DFT results

With ωB97M-V//ωB97X-D3(BJ), we obtain for gaseous MoCl4(NCMe)2⁻ (anion of: bis(acetonitrile)tetrachloromolybdenum) a ground-state spin multiplicity (2S + 1) of 4.

Calculations on Va$_{O}$-mediated Cl$_{O}$ diffusion in m-zirconium(IV) oxide (path: the lowest for long-range travel within one plane, charge +3) with PBEsol (remark: not checked against measurements) yield a migration energy barrier of 1.69 eV.

Calculations on adsorbed CH$_{4}$ on a bare monoclinic HfO$_{2}$ (001) surface (molecular adsorption, coverage 0.95 nm⁻²) with r2SCAN+rVV10 (remark: the surface is metastable, as it has a lower form) yield a shortest H_ads–Hf_surf bond distance of 2.57 Å and a largest change in carbon-hydrogen bond length on adsorption of 0.009 Å.

With PBE0-D3(BJ), we obtain for the gas-phase reaction GeH3(OiPr) → GeH3 + OiPr a Ge-O bond distance to the departing ligand in the reactant complex of 1.775 Å, a total bond order to the leaving ligand (Wiberg-Mayer analysis) of 0.80, a relaxed force constant of the bond that breaks of 380 N/m, a Q$_{Bader}$(L), L = leaving ligand, reactant geometry of -0.63 e and an electronic dissociation energy to frozen fragments of 368 kJ mol⁻¹.

Calculations on a substitutional Ba dopant in Ge (germanium) (atoms exchanged with reservoirs of the pure elements) with rev-vdW-DF2 with HSE06 band edges (remark: an unsure finite-size correction; not converged with the cell's size; not checked against measurements) yield a formation energy with the Fermi level at midgap of 1.58 eV and an energetically most favorable charge state, Fermi level halfway between VBM and CBM of -1 e.

Calculations on [Ti(OH)$_{4}$(H$_{2}$O)$_{2}$](aq) + CH$_{2}$O$_{2}$(aq) = [TiO(CHO$_{2}$)(OH)(H$_{2}$O)$_{3}$](aq) + H$_{2}$O (ligand, in any protonation state: formate) with ωB97M-V/C-PCM//B3LYP-D4 with no outer waters (remark: not checked against measurements, and ωB97M-V/SMD's mean absolute error on binding constants is 8.1 log units) yield a log K$_{eq}$ at 25 °C of 1.7.

With rev-vdW-DF2 with HSE06 band edges, we obtain for a W dopant on a Zr site in HfZrO$_{4}$ (hafnium zirconate) (P$\bar{1}$) (ordered alloy, elemental reference states for all atomic chemical potentials) (remark: not checked against measurements) a formation energy with the Fermi level at midgap of 4.71 eV and an energetically most favorable charge state, Fermi level halfway between VBM and CBM of 2 e.

With r2SCAN, we obtain for a Ni interstitial neighboring a substitutional Al dopant in Si (elemental silicon) (ground-state configuration in each charge state) an Ω$_{rel}$ at q = 0 of 10.8 Å3, a minimum dE_f/dε over defect orientations for biaxial tensile strain in the (001) plane, charge state 0 of -99 meV/%, a biaxial strain coefficient of the defect formation energy ((001) plane, tensile positive), highest value over all orientations, charge state 0 of -48 meV/%, a dE_f/dε for uniaxial stress ∥ [110] (ε > 0 in tension, q = 0, min. over orientations) of -60 meV/% and a strain sensitivity of the defect formation energy under [110] uniaxial tensile stress, signed maximum over orientations (q = 0) of 19 meV/%.

With r2SCAN on rescaled PBEsol geometries, we obtain for cleavage through a sheet of Si on Co sites in the (0001) plane of Co (P63/mmc) (4.78 Si per nm² or 1 per 4 primitive cells of the plane, neutral cell, cut between atomic planes 1.98 Å apart) (remark: the same calculation in PBEsol missed its lab check) a change in relaxed work of separation per Si atom (bulk-to-surface segregation energy, negative if embrittling) of -0.58 eV and a relative shift of the relaxed separation work from the pure-crystal value of -10.1 %.

Calculations on [Fe(CH$_{2}$N$_{5}$)(H$_{2}$O)$_{5}$]+ in water (octahedral, quintet, ligand bound by 1 ring N; ligand, in any protonation state: 5-aminotetrazolate) with ωB97M-V/SMD//B3LYP-D4 with 12 explicit outer waters yield a combined IAO charge of all outer-sphere H2O molecules of 0.31 e.

With r2SCAN ΔSCF on r2SCAN+rVV10 geometries, we obtain for a surface F atom (bonded to 2 Zn, and to Mo of the adsorbate; 0.1 Å below the adsorbate-free surface's top heavy atom) beside reacted MoO2Cl2 (split into ClMoO2 (on F, O and Zn) and Cl (on Zn)) on fluorinated wurtzite ZnO(10-10), with 11.9 F per nm² (at a coverage of 0.75/nm²) (remark: its lab check passed, but had no case like this; the surface is metastable, as it has a lower form; other products may be lower) a F 1s binding energy (referenced to the vacuum level of the adsorbate-free surface, calibrated to one measured line) of 691.54 eV.

With r2SCAN, we obtain for Rh (elemental rhodium) (Fm$\bar{3}$m) ([111] tensile test at a constant confining pressure of 8 GPa, other stresses relaxed, stress and strain measured from the hydrostatically compressed state) (remark: run without spin, though a magnetic state lies lower at the highest stress; past the first instability in r2SCAN) a lateral strain normal to both the tensile axis and [1$\bar{1}$0] at 25% elongation of -3.4 % and a lateral strain normal to both the tensile axis and [1$\bar{1}$0] at 27.5% elongation of -3.7 %.

Calculations on gaseous Rh(SiH3) (name: (silyl)rhodium) with ωB97M-V//ωB97X-D3(BJ) yield a proportion of Rh 5s character in the extra electron's orbital in the optimised anion structure of 45 %, a proportion of Rh 4d character in the extra electron's orbital in the optimised anion structure of 41 %, a proportion of Si 3p character in the extra electron's orbital in the optimised anion structure of 13 % and a √⟨r²⟩ of the excess-electron orbital at the anion's equilibrium structure of 1.9 Å.

With LAK on r2SCAN geometries, we obtain for a Ga atom (neighbours O at 1.83, 1.85 and 1.93 Å; H at 1.57 Å; nearest metal Ga at 2.99 Å; 1.57 Å from the defect) at an O vacancy holding two H (charge 0; as two H on metals; the missing O was bonded to 2 Ga and 1 Zn; nearest metals Zn at 1.7 Å, Ga at 2.0 Å, Ga at 2.7 Å, Zn at 2.8 Å and Zn at 3.5 Å) in amorphous InGaZnO4 of low density (5.24 g/cm³) (remark: such values missed their lab check; a learned potential made the glass; includes a lasting rearrangement of the glass; the sign means little, as η is near 1) a ⁷¹Ga C_Q of 17.1 MHz and an asymmetry η$_{Q}$ of the quadrupole coupling tensor of 0.90.

Calculations on the dissociation of adsorbed N2H4 into adsorbed NH2NH and H on F-precovered Mo(110) (7.1 F atoms per nm²) (1.12 nm² cell) with RPBE//rev-vdW-DF2 (remark: not checked against measurements; the layer rearranges into a higher form than its reference, and a lower one may exist) yield a reaction energy for separately adsorbed reactants and products of -0.50 eV.

With LAK, we obtain for La on Ta's site in a stack of amorphous Al2O3 between TaN(001) electrodes with 4.8 more O per nm² (0.8 Å from the electrode's outer plane at interface 1, at a site bonded to 5 N + 1 O, 8.0×10¹³ per cm²) (remark: one site in one model; includes a wider rearrangement of the stack; not checked against measurements) a formation energy at the electrode's Fermi level (against double hcp La and bcc Ta) of -1.62 eV.

Calculations on gaseous Mo(CO)2(NH3)⁺ (quartet, cation of: amminedicarbonylmolybdenum) with r2SCAN-D4//ωB97X-D3(BJ) (remark: a ground state's spin is unsure) yield a change in electronic energy from quartet to doublet of -0.01 eV.

Calculations on amorphous BN (sp²-bonded) containing one interstitial Cu atom (q = -1, E$_{F}$ = E$_{g}$/2 above the VBM, average of the lowest-energy sites of all cells) with r2SCAN (remark: not checked against measurements; the glass is a bond-switching model; the glass settled further in some cells) yield a solution energy with respect to elemental bulk Cu of 1.68 eV and a solution energy relative to a free Cu atom of -2.22 eV.

Calculations on Sc-substituted wurtzite AlN (33.3% cation-site substitution) ((0001) growth plane, -1% biaxial strain, one quasi-random Al$_{32}$Sc$_{16}$N$_{48}$ simulation cell, free of domain walls) with LDA (remark: not checked against measurements) yield an effective d$_{33}$ of a film clamped by its substrate, along the film normal of 11.32 pm/V.

Calculations on Si in place of one Ru atom 4.3 Å below the Al-terminated RuAl(100) surface with rev-vdW-DF2 (remark: this method missed its lab check on pure metals) yield an energy to replace one ruthenium atom with silicon using the elemental solids as reservoirs of 0.68 eV.

With PBE0-D3(BJ), we obtain for the gas-phase reaction SiCl3OC(CH3)(CHC(CH3)(O)) → SiCl3OC(CH3)(CHCO) + CH3 (remark: not checked against measurements) an enthalpy of reaction at 298 K of 369.8 kJ mol⁻¹ and a Δ$_{r}$S(298 K, 1 bar) of 190 J/(mol K).

With r2SCAN+rVV10, we obtain for single Re atom on suspended 1H-MoS$_{2}$ monolayer with a 21.8° 5-7 tilt grain boundary having S-S bonds (remark: this method missed its lab check) an E$_{f}$ at the lowest-energy site (μ_Re = bulk Re) of -0.08 eV and an energy change from an adatom on the pristine sheet to the most stable site of -6.34 eV.

With r2SCAN, we obtain for an O atom (bonded to 3 In and 1 Ga; 3.14 Å from the defect) at an O vacancy (charge +2; the missing O was bonded to 2 In and 1 Ga; nearest metals In at 2.2 Å, In at 2.2 Å, Ga at 2.3 Å, Ga at 3.5 Å and Ga at 3.5 Å) in amorphous InGaO_x (In/Ga = 1/1) (remark: not checked against measurements; a learned potential made the glass; without the cell's charged background, about 0.2 eV higher per unit of positive charge; with the core hole its sign may differ) an initial-state ΔBE(O 1s) vs. the O mean in the defect-free film of 0.74 eV and an initial-state ΔBE(O 1s) vs. the same atom without the defect of 0.19 eV.

With r2SCAN, we obtain for an O vacancy (charge +1; the missing O was bonded to 3 In and 1 Ga; nearest metals Ga at 1.9 Å, In at 2.1 Å, In at 2.4 Å, In at 2.5 Å and In at 3.7 Å) in amorphous InGaO_x (In/Ga = 3/1) (remark: not checked against measurements; a learned potential made the glass; this form is never the stable one in HSE06) an RMS field spread σ$_{B}$ of the whole In, Ga and H EPR hyperfine pattern about its center of gravity of 61.4 mT, an rms EPR linewidth ΔB$_{rms}$ (whole pattern, In, Ga and H hyperfine structure, top-contributing nucleus left out) of 43.7 mT and an unpaired-spin participation ratio relative to the cell size (about 180 atoms) of 0.059.